Simulation summary

formula & functional & d_min (film–substrate) [Å] & interface dipole potential step ΔV [eV] \\
\hline
film of NiSi2(111) (Fm-3m) on NaF(100) (Fm-3m) & r2SCAN+rVV10 & 1.86 & 2.83 \\